Simulation summary

formula  symmetry  case  method  remark  result  experiment
Li₂MgGeO₄  #31  temperature: 300  Boltzmann equation in PET-MAD, on a structure that the potential relaxed and DFT didn't  -  coherence (tunnelling) conductivity normalised to total κL at room temperature (BTE, MLIP force constants) 2 %; four-phonon scattering rate normalized to the total rate for heat-carrying phonons at room temperature (BTE with MLP force constants) 4 %; phonon mean free path at 50% cumulative lattice thermal conductivity at room temperature (BTE, machine-learning potential) 53.1 nm  -
RhPS  P213  -  r²SCAN  -  magnetization M 0.00 Bohr magnetons per atom  -
CdAtIO₆  #19  -  r²SCAN+D4  -  crystal density 6.57 g/cm^3; E_hull (compound itself excluded from the hull) 10 meV/atom  -
KP₂N₃F₂  #30  -  r²SCAN  -  cell volume per atom 13.2 Å³ per atom  -
Tl₃InCl₄  #166  -  r²SCAN+rVV10  -  magnetization M 0.00 Bohr magnetons per atom  -
ordered TeI₀.₅Br₀.₅  #12  -  a calculation of effective masses (r²SCAN on HSE06+D3's structure, without spin-orbit coupling)  -  average effective mass of holes 0.85 m₀; DOS effective mass of electrons mde 0.52 m₀; minimum directional electron effective mass 0.15 m₀; effective electron mass mn* in the direction of largest mass 3.48 m₀; CB to CB+1 separation ΔE at the CBM k-point 0.24 eV; hole density-of-states effective mass 1.57 m₀  -
rutile MgF₂  #136  -  r²SCAN+rVV10  -  static k value 5.1  static permittivity = 5.1
SrAu2Zn3  P6/mmm  -  PBEsol  -  E_f -0.43 eV/atom  -
RbCuO2  Cmcm  gap: HSE06  the Bethe-Salpeter equation (on r²SCAN's bands, from HSE06's gap)  -  E_opt (lowest bright exciton, band gap from HSE06) 2.61 eV  -
LiNO3·H2O  Imm2  -  vdW-DF3-opt2  -  magnetization M 0.00 Bohr magnetons per atom  -
KDyTi₂O₆  #26  -  r²SCAN  4f moments left out  magnetization M 0.00 Bohr magnetons per atom  -
Mg3MoO6  R3  -  BEEF-vdW  -  cell volume per atom 10.9 Å³ per atom  -
TlCuThTe₃  #63  -  r²SCAN  -  optical dielectric constant 9.64  -
InSnSeCl  #31  -  rev-vdW-DF2  -  cell volume per atom 28.0 Å³ per atom  -
Ti₂InC MAX phase  -  -  PBEsol  -  cell volume per atom 14.7 Å³ per atom  -
Th₂IrN₂  #139  -  PBEsol  -  ρ(300 K) for 8 nm × 8 nm wire 19.0 micro-ohm cm  -
LiLuC  P-62m  -  r²SCAN  -  magnetization M 0.00 Bohr magnetons per atom  -
CaAu  #63  -  r²SCAN+rVV10  -  energy width of the hyperbolic regime 0.00 eV; chroma 15; lightness index L* 74; a* value 13; CIE b* 7; minimum plasma frequency over polarization directions 4.12 eV  -
RbAuC₄  #191  wavelength: 1064, thickness: 10  PBE, from the optical spectrum  -  Drude plasma frequency 3.41 eV  -
tetragonal Rb₂TeBr₆  #87  -  r²SCAN+rVV10  -  dn_avg/dP 71.68 10⁻³ per GPa; maximum stress-optic coefficient 54.2 per TPa; highest AO figure of merit for longitudinal acoustic waves 166.76 10⁻¹⁵ s³/kg; highest value of the Brillouin figure n⁷p²/(ρv) 1201.6 10⁻⁹ m² s/kg  -
KHCO₃  #1  -  r²SCAN  -  frequency of the most intense infrared-active mode 3356 cm-1; IR intensity of the strongest mode 1575 km/mol per formula unit; volume-normalised total infrared band strength 57.46 km/mol per Å³; relative contribution of the strongest band to the total infrared intensity 35 %; maximum phonon frequency ω_max at the Gamma point (no NAC) 3356 cm-1  -
Sc2Sn7  I-4m2  -  r²SCAN  -  cell volume per atom 25.1 Å³ per atom  -
Ac₄Bi₃Po  #221  -  r²SCAN  -  logarithmic moment ω_log of the Eliashberg spectral function at the r2SCAN level 8.9 meV; λep⟨(ħω)²⟩ with the r²SCAN functional 18 meV²  -
Mo₃SiP₂  #189  -  r²SCAN  -  cell volume per atom 14.6 Å³ per atom  -